{"formula": "ML SnSe₂ atop polar ML CuBiP₂Se₆", "case": "√3×√3 supercell stacked on 1×1 with a 30° rotation, lattice mismatch taken up by the polar layer, whose dipole points towards the SnSe₂ on its side with Cu", "xc": "rev-vdW-DF2", "remark": "not checked against measurements", "voltage of the top-side vacuum with respect to the bottom-side vacuum [V]": 0.077}
{"formula": "monolayer SnSe2 on a polar monolayer of α-In2Se3-type Ga2Se3", "case": "1×1 on 1×1 cells, the polar layer strained to fit, the polar layer's dipole towards SnSe2, which lies on its fourfold side", "xc": "HSE06-D3(BJ) on r2SCAN+rVV10 geometries", "remark": "not checked against measurements", "voltage of the top-side vacuum with respect to the bottom-side vacuum [V]": 1.247}